crystal, system, functional, mixing enthalpy ΔH_mix with respect to ZrSnSe4 and ZrSnS4 in the same 2D structure [meV per atom]
SnZrSeS3, atomically thin sheet, PET-MAD-S 1.6 (machine-learned potential), 7.665